Simulation summary

| Crystal | Symmetry | Case | Method | Remark | Result |
|---|---|---|---|---|---|
| Ni2Al3 | P-3m1 | one S atom captured by the Ni monovacancy, S coordinated by 7 Al, vacancy formation energy included, S referenced to S2 gas and removed Ni to elemental Ni | RPBE on rescaled r2SCAN geometries | not checked against measurements | solution energy without ZPE correction 1.50 eV; heat of solution with the ZPE correction calculated in r2SCAN 1.53 eV |
| W2C | P-31m | Os substituting for C (Os_C), lowest-energy inequivalent site, rich limits bounded by the elemental phases or spontaneous vacancy formation, competing compounds not considered | DFT (r2SCAN) | not checked against measurements | dissolution energy of Os from bulk Os (W-rich) 4.95 eV; dissolution energy of Os from bulk Os (C-rich) 5.03 eV |